When Y4As2PTe (space group P2/m, no. 10) is calculated with r²SCAN+rVV10, the bare plasma frequency ωpl is 3.83 eV, the rms Fermi velocity ⟨v_F²⟩^(1/2) is 8.08 ×10⁵ m/s, the electrical resistivity times electron MFP is 27.2 ×10⁻¹⁶ Ω m², the plasma frequency along the direction where it is lowest is 3.71 eV, the max. plasma freq. is 3.99 eV and the product of bulk resistivity and mean free path (ρ0λ) along the optimal axis is 25.6 ×10⁻¹⁶ Ω m².

We ran r²SCAN on Hf2TiNiRh2Al3 (space group Amm2, no. 38) (remark: metallic, and in good metals electrons carry most of the heat) and found that its ratio of bulk to shear moduli (K/G) is 2.34, its speed of longitudinal sound waves is 5.42 km s⁻¹, its S-wave velocity VS is 2.83 km s⁻¹, its average sound speed v_avg is 3.16 km s⁻¹, its Debye temperature (ΘD) is 375 K and its minimum lattice thermal conductivity is 0.98 W m-1 K-1.

When Ba2Pt3CuSi4 (space group P-4m2, no. 115) is calculated with r²SCAN, the ⟨q_Bader⟩(Ba) is 1.26 e, the ⟨q_Bader⟩(Pt) is -1.43 e, the ⟨q_Bader⟩(Cu) is -0.10 e and the ⟨q_Bader⟩(Si) is 0.47 e.

We ran r²SCAN+rVV10 on Ba3AuI2 (space group C2/m, no. 12) and found that its Ba 5p orbital occupancy per atom is 6.0, its mean energy of the filled barium 5p states measured from the Fermi level is -14.72 eV, its Au 5d orbital occupancy per atom is 9.8, its mean energy of the filled gold 5d states measured from the Fermi level is -4.70 eV, its I 5p orbital occupancy per atom is 5.7 and its mean energy of the filled iodine 5p states measured from the Fermi level is -5.23 eV.